{"compound": "NiCuP", "space_group": "P-62m, hexagonal", "method": "DFT-r2SCAN", "Ni d-band centre (occupied states only) [eV]": -2.73}